{"formula": "Mg1 O6 V2", "sg": "C2/m", "xc": "PBE", "magnetization M [μ_B/atom]": 0.00}